{"compound": "Ti2HfVN4", "space_group": "#160", "system": "-3% biaxial strain parallel to (0001)", "method": "mBEEF", "volume [Å³ per atom]": 9.4}
{"compound": "Cu2ZnGeS2Te2", "space_group": "C2", "method": "DFT-r2SCAN", "volume [Å³ per atom]": 22.5}
{"compound": "W8Pt", "space_group": "#139", "system": "under 4 GPa", "method": "GAM", "volume [Å³ per atom]": 15.7}
{"compound": "ZrCoSi", "space_group": "#62", "method": "DFT-PBEsol", "volume [Å³ per atom]": 14.4}
{"compound": "Ru6Ga5P", "space_group": "#71", "method": "DFT-HSE06", "volume [Å³ per atom]": 13.1}
{"compound": "Mn5Fe", "space_group": "Cmmm", "method": "HSE12s", "volume [Å³ per atom]": 18.2}
{"compound": "CoNi4Al5", "space_group": "#156", "system": "under 2 GPa", "method": "CHGNet 0.3.0 (machine-learned potential)", "volume [Å³ per atom]": 12.7}
{"compound": "Sc3SiS2", "space_group": "#71", "system": "-0.5% biaxial strain parallel to (001)", "method": "r²SCAN+D3(BJ)", "volume [Å³ per atom]": 18.2}
{"compound": "CaCd5As4", "space_group": "#164", "method": "DFT-PBEsol", "volume [Å³ per atom]": 23.1}
{"compound": "Ta8Hg", "space_group": "#139", "system": "uniaxially strained by +2.4% along [110]", "method": "DFT-PBEsol", "volume [Å³ per atom]": 18.1}
{"compound": "TaW3Cu2", "space_group": "#65", "system": "uniaxially strained by +1.5% along [010]", "method": "EAM (force field)", "remark": "doubtful: it relaxed to a cell whose proportions differ from the given one's by over 8%", "volume [Å³ per atom]": 15.5}
{"compound": "ordered Mg0.5Cd0.5S", "space_group": "#38", "method": "DFT-HSE06", "volume [Å³ per atom]": 25.8}
{"compound": "ordered Ga0.75Al0.25Te0.25Se0.75", "space_group": "#156", "system": "+1.5% biaxial strain parallel to (0001)", "method": "CHGNet 0.3.0+D3(BJ) (machine-learned potential)", "volume [Å³ per atom]": 25.4}
{"compound": "CaPdBN", "space_group": "P4/nmm", "method": "DFT-r2SCAN", "volume [Å³ per atom]": 13.5}
{"compound": "Hf3SSe2Te3", "space_group": "P3m1", "method": "rev-vdW-DF2", "volume [Å³ per atom]": 26.8}
{"compound": "RhNiZnGa", "space_group": "F-43m", "method": "DFT-r2SCAN", "volume [Å³ per atom]": 12.6}
{"compound": "Rb2SnBr2I2", "space_group": "#139", "method": "DFT-HSE06", "volume [Å³ per atom]": 45.1}
{"compound": "FeCu3Ni3", "space_group": "I4mm", "method": "PET-OMat-S (machine-learned potential)", "volume [Å³ per atom]": 11.3}
{"compound": "MoOs3", "space_group": "#59", "method": "DFT-PBEsol", "volume [Å³ per atom]": 14.2}
{"compound": "NiCuAl3", "space_group": "Imm2", "method": "DFT-r2SCAN", "volume [Å³ per atom]": 13.0}
{"compound": "PbHg4S2Se3", "space_group": "#44", "method": "DFT-PBEsol", "volume [Å³ per atom]": 29.3}
{"compound": "MgIn3", "space_group": "#221", "method": "DFT-PBEsol", "volume [Å³ per atom]": 23.9}
{"compound": "In2N", "space_group": "#186", "method": "DFT-PBEsol", "volume [Å³ per atom]": 17.0}
{"compound": "ZnSeO4", "space_group": "#88", "method": "r²SCAN+D3(BJ)", "volume [Å³ per atom]": 11.4}